Calculated properties

1. Li2MgCd2Ga [#51]: DFT-PBEsol magnetic moment per atom 0.00 Bohr magnetons per atom
2. Nd2TcN3 [#71]: r²SCAN+rVV10 (remark: 4f moments left out) magnetic moment per atom 0.00 Bohr magnetons per atom
3. NiGeS [Pca21]: DFT-r2SCAN magnetic moment per atom 0.00 Bohr magnetons per atom
4. Ba2GaGeN [P21/m]: r²SCAN+rVV10 magnetic moment per atom 0.00 Bohr magnetons per atom
5. Ti17O24S10 [C2]: DFT-r2SCAN magnetic moment per atom 0.00 Bohr magnetons per atom
6. CuAu5 [P4/mmm]: DFT-r2SCAN magnetic moment per atom 0.00 Bohr magnetons per atom
7. RbNbMoO6 [#8]: DFT-r2SCAN magnetic moment per atom 0.00 Bohr magnetons per atom
8. AgCu3TiSe4 [P-43m]: r²SCAN+rVV10 magnetic moment per atom 0.00 Bohr magnetons per atom
9. Ca2MgTl3 [#164]: DFT-r2SCAN magnetic moment per atom 0.00 Bohr magnetons per atom
10. Al2HfO5 [P2/m]: DFT-r2SCAN magnetic moment per atom 0.00 Bohr magnetons per atom
11. Li2BePCl [P4/nmm]: DFT-r2SCAN magnetic moment per atom 0.00 Bohr magnetons per atom
12. Ta4RuP [#124]: DFT-PBEsol magnetic moment per atom 0.00 Bohr magnetons per atom
13. Li2TbN2 [#139]: DFT-r2SCAN (remark: 4f moments left out) magnetic moment per atom 0.00 Bohr magnetons per atom
14. LaPtGe2 [#63]: DFT-r2SCAN magnetic moment per atom 0.00 Bohr magnetons per atom
15. Ca2CuPBr2 [P63/mmc]: r²SCAN+rVV10 magnetic moment per atom 0.00 Bohr magnetons per atom
16. K2CaGe2Te2O12 [#147]: HSE06+D3 magnetic moment per atom 0.00 Bohr magnetons per atom
17. defect chalcopyrite CdGa2S4 [I-4]: DFT-r2SCAN magnetic moment per atom 0.00 Bohr magnetons per atom
18. Rb2KAlCl6 [Fm-3m]: r²SCAN+rVV10 magnetic moment per atom 0.00 Bohr magnetons per atom
19. LiRuAl2 [Fm-3m]: DFT-PBE magnetic moment per atom 0.00 Bohr magnetons per atom
20. ThBiSb [I4/mmm]: r²SCAN+rVV10 magnetic moment per atom 0.00 Bohr magnetons per atom
21. CuInI4 [P-43m]: r²SCAN+rVV10 magnetic moment per atom 0.00 Bohr magnetons per atom
22. ordered Sn0.5Ge0.5F2 [#5]: rev-vdW-DF2 magnetic moment per atom 0.00 Bohr magnetons per atom
23. RbCu2Si [#166]: DFT-r2SCAN magnetic moment per atom 0.00 Bohr magnetons per atom
24. LuTiO3Cl [#12]: DFT-r2SCAN magnetic moment per atom 0.00 Bohr magnetons per atom
25. Lu2S [#166]: DFT-r2SCAN (remark: the magnetic order is undecided) magnetic moment per atom 0.06 Bohr magnetons per atom
26. Hf5CSb3 [P63/mcm]: r²SCAN+rVV10 magnetic moment per atom 0.00 Bohr magnetons per atom
27. ordered Cs0.5Rb0.5ClF [#107]: r²SCAN+rVV10 magnetic moment per atom 0.00 Bohr magnetons per atom
28. LiSrAlP2 [#156]: r²SCAN+rVV10 magnetic moment per atom 0.00 Bohr magnetons per atom
29. KNaRe2N4 [P-3m1]: DFT-r2SCAN magnetic moment per atom 0.00 Bohr magnetons per atom
30. ZnInAsTe [R3m]: r²SCAN+rVV10 magnetic moment per atom 0.00 Bohr magnetons per atom
31. LaAs2 [#1]: r²SCAN+rVV10 magnetic moment per atom 0.00 Bohr magnetons per atom
32. CuScCl4 [#88]: r²SCAN+D4 magnetic moment per atom 0.00 Bohr magnetons per atom